Computed values

Within transition-state theory on ωB97M-V//r2SCAN+rVV10, the reaction Ru(tmm)(CO)3 → Ru(tmm)(CO)2* + CO (Ru(tmm)(CO)3 = tricarbonyl(trimethylenemethane)ruthenium) at a full inhibitor layer of (dimethylamino)trimethylsilane (bound by SiMe3(NMe2) + H* → SiC3H9* + C2H7N; 2.5 per nm²), less one molecule per cell, on a-HfO2 with an OH site density of 6.7 sites/nm² (1.19 nm² periodic slab, gas held at 10 Pa) (remark: not checked against measurements; an unconfirmed saddle; one patch of a glass that a learned potential made; the top may be a constrained point on the way into the layer; with estimated vibrations) is found to have a log10 of the net rate per site in s⁻¹, ignoring competing reactions (350 °C) of -8.2.
Within transition-state theory on ωB97M-V//r2SCAN+rVV10, the reaction Ru(tmm)(CO)3 → Ru(tmm)(CO)2* + CO (Ru(tmm)(CO)3 = tricarbonyl(trimethylenemethane)ruthenium) on alpha-cristobalite SiO2(101) with 4.9 surface hydroxyls per nm² present as single silanols (1.63 nm² periodic slab, gas held at 10 Pa) (remark: r2SCAN+rVV10 missed its lab check on sticking probabilities; a lower path may exist) is found to have a log10 of the net rate per site in s⁻¹, ignoring competing reactions (150 °C) of -12.9, a log10 of the net rate per site in s⁻¹, ignoring competing reactions (250 °C) of -10.4, a log10 of the net rate per site in s⁻¹, ignoring competing reactions (350 °C) of -8.7 and a log10 of the net rate per site in s⁻¹, ignoring competing reactions (450 °C) of -7.5.
Within transition-state theory on optB88-vdW//r2SCAN+rVV10, the reaction Hf(MeCp)2Me2 → C14H19Hf* + H* (by C-H scission; Hf(MeCp)2Me2 = dimethylbis(methylcyclopentadienyl)hafnium) at a full inhibitor layer of aniline (bound by aniline → C6H6N* + ½ H2; 1.9 per nm²) on clean (0001) surface of ruthenium (1.57 nm² periodic slab, gas held at 10 Pa) (remark: not checked against measurements; assumes that the H is carried off; with estimated vibrations) is found to have a log10 of the net rate per site in s⁻¹, ignoring competing reactions (150 °C) of 4.1, a log10 of the net rate per site in s⁻¹, ignoring competing reactions (250 °C) of 3.8 and a log10 of the net rate per site in s⁻¹, ignoring competing reactions (350 °C) of 2.9.
Within transition-state theory on rev-vdW-DF2//r2SCAN+rVV10, the reaction 2 C8H17S* → C16H34S* + S* at a full inhibitor layer of 1-octanethiol (bound by OctSH → C8H17S* + ½ H2; 5.6 per nm²) on clean TiN (100) facet (cell footprint 1.78 nm²) (remark: r2SCAN+rVV10 missed its lab check on layers' densities and losses; a higher saddle may lie on the way; other bonds change too; the product can fall back, so it assumes a further step that takes 1 s; the products may lie far above their lowest places; with estimated vibrations) is found to have a log10 of the net rate per site in s⁻¹, ignoring competing reactions (150 °C) of -9.2, a log10 of the net rate per site in s⁻¹, ignoring competing reactions (250 °C) of -7.4, a log10 of the net rate per site in s⁻¹, ignoring competing reactions (350 °C) of -6.2 and a log10 of the net rate per site in s⁻¹, ignoring competing reactions (450 °C) of -5.3.
The reaction TiI4 → TiI3* + I* at a full inhibitor layer of butanethiol (bound by BuSH → C4H9S* + ½ H2; 6.1 per nm²) on clean (111) surface of copper (1.48 nm² periodic slab, gas held at 10 Pa) was studied in transition-state theory on rev-vdW-DF2//r2SCAN+rVV10 (remark: not checked against measurements; a surface atom is drawn up, over an unknown barrier; from a constrained structure, not a true saddle; its electronic state is in doubt; the final products' energy is unknown; with estimated vibrations), where its log10 of the net rate per site in s⁻¹, ignoring competing reactions (250 °C) equals -24.7, its log10 of the net rate per site in s⁻¹, ignoring competing reactions (400 °C) equals -19.4 and its log10 of the net rate per site in s⁻¹, ignoring competing reactions (550 °C) equals -15.9.
The reaction Mo(C6H6)2 → Mo(C6H6)* + C6H6 on a-TiO2 with an OH site density of 4.1 sites/nm² (1.46 nm² periodic slab, gas held at 10 Pa) was studied in transition-state theory on rev-vdW-DF2//r2SCAN+rVV10 (remark: this method missed its lab check on sticking probabilities; a lower path may exist; a spin crossing wasn't calculated; a structure isn't fully relaxed; an electron probably moves on adsorption; its electronic state is in doubt; one patch of a glass that a learned potential made; the adsorbed molecule is an ion; the saddle covers only part of the step; the saddle may be that of another motion), where its log10 of the net rate per site in s⁻¹, ignoring competing reactions (150 °C) equals -2.4, its log10 of the net rate per site in s⁻¹, ignoring competing reactions (250 °C) equals -1.5, its log10 of the net rate per site in s⁻¹, ignoring competing reactions (350 °C) equals -1.2 and its log10 of the net rate per site in s⁻¹, ignoring competing reactions (450 °C) equals -0.9.
Within transition-state theory on optB88-vdW//r2SCAN+rVV10, the reaction C6H6N* + H2 → aniline + H* at a full inhibitor layer of aniline (bound by aniline → C6H6N* + ½ H2; 2.7 per nm²) on clean (110) surface of tungsten (1.48 nm² periodic slab, gas held at 10 Pa) (remark: r2SCAN+rVV10 missed its lab check on layers' densities and losses; the loss may only thin the layer) is found to have a log10 of the net rate per site in s⁻¹, ignoring competing reactions (150 °C) of -16.6, a log10 of the net rate per site in s⁻¹, ignoring competing reactions (250 °C) of -9.8, a log10 of the net rate per site in s⁻¹, ignoring competing reactions (350 °C) of -6.4 and a log10 of the net rate per site in s⁻¹, ignoring competing reactions (450 °C) of -4.3.
The reaction N-[C6H12BO2]* + Hf(NMe2)4 → N-Hf(NMe2)3* + [C6H12BO2]NMe2 (Hf(NMe2)4 = tetrakis(dimethylamido)hafnium) at a full inhibitor layer of pinacolborane (bound by HBpin + H* → BC6H12O2* + H2; 1.7 per nm²), less one molecule per cell, on a-Si3N4 with 4.3 NH2/nm² and 4.3 NH/nm² (1.16 nm² periodic slab, gas held at 10 Pa) was studied in transition-state theory on optB88-vdW//r2SCAN+rVV10 (remark: not checked against measurements; crowded by its periodic images; its edge-sharing tetrahedra may be unusually reactive; one patch of a glass that a learned potential made; the slab has a lower form; with estimated vibrations), where its log10 of the net rate per site in s⁻¹, ignoring competing reactions (150 °C) equals -19.6, its log10 of the net rate per site in s⁻¹, ignoring competing reactions (250 °C) equals -17.4 and its log10 of the net rate per site in s⁻¹, ignoring competing reactions (350 °C) equals -15.8.